Simulation summary

Bi2 Cl2 S1 Se1 (Pmc2₁) was studied in LDA (remark: doubtful: it includes the strain energy of another functional's geometry), where its energy of mixing from BiSCl and BiSeCl in the Pnma structure equals 5.915 meV/atom.